DFT results

Compound, Case, Theory, Remark, Energy of mixing from MoSe2 and MoS2 as such sheets [meV/atom]
Mo3Se5S, free-standing 2D crystal, AM05, doubtful: it includes the strain energy of another functional's geometry, 0.062
Mo3Se4S2, free-standing 2D crystal, hybrid DFT (HSE06), doubtful: it includes the strain energy of another functional's geometry, -1.416